DFT results

| compound | space group | system | functional | result |
|---|---|---|---|---|
| La2MgO4 | Pbam, orthorhombic | - | HSE06 | volume per atom 14 Å³ per atom |
| Ti16Ge5N12 | P-6m2, hexagonal | - | r2SCAN | formation enthalpy -1.6 eV per atom |
| magnesium bismuthate | I4/m, tetragonal | - | r2SCAN | surface energy γ of the lowest-energy face in its most stable termination 0.37 J m-2 |
| Sc7Ti3B12N3Cl | P3m1, trigonal | - | r2SCAN | formation enthalpy -1.3 eV per atom |
| Na(NH3)I | P2_1/m, monoclinic | - | HSE06 | computed minimum vertical gap between the valence and conduction bands 4.61 eV |
| Zn2Be3Te5(101) | P2_1, monoclinic | - | r2SCAN | surface energy per unit area 0.3 J m-2 |
| ZnSc5GaAl4O16 | C2/m, monoclinic | - | r2SCAN | formation enthalpy -3.3 eV per atom |
| NaLiSn3O7 | P-1, triclinic | hydrogen interstitial defect | the study of a defect in DD-RSH-CAM (with r2SCAN+rVV10's lattice and size correction) | DD-RSH-CAM donor ionization energy of interstitial hydrogen (level below E_C) 0.29 eV; DD-RSH-CAM depth of the defect's deepest level from the nearer band edge 0.29 eV; DD-RSH-CAM formation energy of H_i⁺ at the VBM referenced to H2 gas -4.42 eV |